crystal & symmetry & system & expt. & theory & remark & computed energy band gap [eV] \\
\hline
Mg3Y3PdAgAl & P-6 & - & - & HSE06 & - & 0.00 \\
Ti3Ta & Imm2 & - & Ti3Ta (phase not stated): band gap 0 eV (a metal, no gap) & HSE06 & - & 0.00 \\
MoRh2(001) & Pnma & d_slab = 12.3 Å & bulk MoRh2 (ε, hexagonal, P63/mmc): band gap 0 eV (a metal, no gap) & HISS & - & 0.00 \\
HfAu5 & C2/m & - & - & HSE12s & - & 0.00 \\
Sr2GaSiN & P21/m & - & - & HSEsol & - & 0.56 \\
MgHgZnTe3(010) & Cm & d_slab = 8.9 Å & - & HSE06 & - & 2.32 \\
UCdO4 & Cmmm & - & - & r2SCAN & - & 2.20 \\
Pt4ZnAl3(100) & I4/mmm & d_slab = 4.0 Å & - & PBEsol & - & 0.00 \\
Zr3NbAl2C2 & P3m1 & - & - & r²SCAN+D3(BJ) & - & 0.00 \\
ordered Mg0.1Zn0.3Cd0.6S0.2Te0.8 & P1 & - & - & PBEsol & doubtful: it relaxed to a cell whose proportions differ from the given one's by over 8% & 0.66 \\
In2Si2Te5S & - & sheet & - & HSEsol & - & 1.39 \\
Mo2CoNiSi2(11-20) & R3m & d_slab = 3.9 Å & - & HSE12s & - & 0.00 \\